| Compound | Case | Theory | Remark | E$_{seg}$ relative to the most stable site in bulk Ir (negative if bound) [eV] |
|---|---|---|---|---|
| interstitial C atom at the boundary between fcc Ir grains meeting on (1 $\bar{4}$ 1)/($\bar{1}$1 $\bar{4}$ 5), asymmetric Σ27, 35.4° | site no. 1 of 148 in order of increasing energy from a machine-learning potential, 1.06 solutes per nm² | RPBE | not checked against measurements | -2.21 |